Calculations on a Lu dopant on a Ta site in rhombohedral Ba$_2$LaTaO$_6$ [No. 148] (1 out of 4) with PET-OMat-S (machine-learned potential) yield a substitution energy of 3.52 eV.
Calculations on neutral N at an interstitial site in cotunnite-type calcium fluoride (48-atom supercell) with GAM yield a net spin moment of the cell of 1 μB and a largest spin moment on one atom of 0.621 μB.
Calculations on Sr4SiGeO8 [Cmmm] with rigid-ion Morse (force field) yield a volume of 12.8 Å³ per atom.
With GGA-PBEsol, we obtain for a C dopant on an O site (site 1 of 2) in paramelaconite (Cu$_4$O$_3$) (1 out of 12) (remark: doubtful: it relaxed to a cell whose proportions differ from the given one's by over 8%) a substitution energy of 3.90 eV.
With PET-MAD-S 1.6 (machine-learned potential), we obtain for tetragonal Cs$_2$TiBr$_5$I [No. 107] an elastic constant C44 of 7.76 GPa, a Poisson's ratio (Hill average) of 0.308, a longitudinal speed of sound in a polycrystal of 2.049 km/s, a transverse speed of sound in a polycrystal of 1.079 km/s and an elastic Debye temperature of 108.4 K.
Calculations on a neutral Te vacancy (site 1 of 7) in WMo3STe7 [Cm] (24-atom cell, from the pure elements) with rVV10 yield a formation energy of 2.50 eV.
With rVV10, we obtain for trigonal cobalt(II) fluorosulfate [No. 147] an electron effective mass of 7.97 electron masses.
Calculations on tetragonal InGa$_2$Al$_2$N$_5$(1 1 0) surface [No. 107] (6.4 Å thick) with HSE12 yield a calculated band gap of 1.68 eV.
With OFR2, we obtain for tetragonal MoNi$_4$ [No. 87] a density of states within about 0.2 eV of the Fermi level of 1.033 states/eV per atom.
Calculations on the (100) surface of LuScO3 [Pnma] (5.6 Å film) with r2SCAN+rVV10 yield an electron affinity of 2.72 eV.
With HSE12, we obtain for BaLaMn2S5 [P4/mmm] (remark: not the ground state) a largest spin moment on one atom of 4.261 μB.
With optB86b-vdW, we obtain for the neutral Ni vacancy (6-fold site) in trigonal Ni$_2$AgAl$_3$ [No. 156] (24-atom supercell) a density of states within about 0.4 eV of the Fermi level of 0.502 states/eV per atom.
With PBEsol+SOC, we obtain for cubic SrLaCoH$_6$(1 1 0) surface [No. 216] (10.3 Å thick) a magnetic moment of 0.08 μB per atom.
With vdW-DF-cx, we obtain for triclinic GaS$_2$ [No. 2] an electron effective mass of 0.43 electron masses.
With PBEsol+DMFT, we obtain for neutral He at an interstitial site in cubic ScHfIrCo [No. 216] (32-atom supercell) a largest lasting moment of a d shell in the paramagnet of 0.692 μB and a largest instantaneous moment of a d shell of 1.528 μB.
Calculations on orthorhombic Ti$_2$NbMo$_3$(0 1 0) surface [No. 38] (4.4 Å thick) with r2SCAN+SOC (remark: doubtful) yield a density of states within about 0.2 eV of the Fermi level of 1.295 states/eV per atom.
Calculations on the (110) surface of Mg2Y3Ag [P4/mmm] (5.2 Å film) with HSE yield a calculated band gap of 0.00 eV.
With r2SCAN+D3(BJ)-ATM, we obtain for a Te dopant on an I site in triclinic NaH$_4$O$_2$I [No. 2] (1 out of 6) a calculated widest gap near the Fermi level of 2.568 eV and a calculated gap between filled and empty levels of 0.810 eV.
With BEEF-vdW, we obtain for orthorhombic CaMgTi$_4$O$_8$ [No. 38] a formation energy of -2.92 eV per atom.
With HSE, we obtain for cubic Sr$_2$PdAg(1 1 0) surface [No. 225] (5.3 Å thick) (remark: doubtful) a density of states within about 0.2 eV of the Fermi level of 0.475 states/eV per atom.
With r2SCAN+rVV10, we obtain for tetragonal HfRuPdGa(1 0 0) surface [No. 119] (4.2 Å thick) a density of states within about 0.2 eV of the Fermi level of 0.609 states/eV per atom.
Calculations on a (101)-cut slab of Ta$_3$B$_2$ (thickness ≈ 9 Å, Hf substituted for the outermost Ta) with HISS yield a density of states within about 0.2 eV of the Fermi level of 0.328 states/eV per atom.
Calculations on tetragonal Ti$_5$IrGa$_2$(1 0 0) surface [No. 139] (11.3 Å thick) with DFT-LDA (remark: doubtful: it includes the strain energy of another functional's geometry) yield a surface energy of 2.29 J/m².
Calculations on cubic Ti$_4$Co$_7$Ge$_6$ [No. 229] with DFT-LDA yield a density of states within about 0.4 eV of the Fermi level of 0.756 states/eV per atom.
With GGA-PBEsol, we obtain for trigonal GaB$_3$N$_3$P [No. 156] a lowest optical phonon at the zone centre (negative if imaginary) of 146.1 cm⁻¹.
Calculations on tetragonal TaRuCo$_2$(1 0 0) surface [No. 139] (5.5 Å thick) with r²SCAN yield a work function of 4.57 eV.
Calculations on monoclinic LiFeMoO$_4$Cl [No. 11] with HSE yield a calculated gap between filled and empty levels of 2.652 eV and a largest spin moment on one atom of 3.541 μB.
With r2SCAN+rVV10, we obtain for monoclinic Zr$_2$NiS$_4$(0 1 0) surface [No. 8] (5.5 Å thick) a surface energy of 1.24 J/m².
Calculations on monoclinic In$_2$Te(0 0 1) surface [No. 12] (6.2 Å thick) with r²SCAN (remark: doubtful: it includes the strain energy of another functional's geometry) yield a surface energy of 0.11 J/m².
With r2SCAN+rVV10, we obtain for orthorhombic AgCoF$_4$(0 1 0) surface [No. 65] (10.9 Å thick) (remark: not the ground state) an electron affinity of 6.77 eV.
With r²SCAN, we obtain for a neutral Mg antisite on the Zr site (12-fold site) in triclinic MgZr$_6$N [No. 2] (24-atom supercell) a mean outward shift of the defect site's first shell of neighbours of -0.052 Å and a largest shift of a host atom of 0.208 Å.
With vdW-DF3-opt1, we obtain for orthorhombic LaScC [No. 59] a density of states within about 0.2 eV of the Fermi level of 1.075 states/eV per atom.